hydroxyl-terminated α-Al2O3(0001) (bridging OH, 15.3 nm⁻²), ordered monolayer of the silanetriol C2H8O3Si (O-H* + R-Si(OH)3 → O-Si(OH)2R* + H2O, R = ethyl) by BEEF-vdW on rev-vdW-DF2 geometries (remark: not checked against measurements; the silanes aren't cross-linked; a small difference, which magnifies errors) -> incremental reaction energy per added molecule (3.41 → 5.11 nm⁻², negative if exothermic) 1.9 eV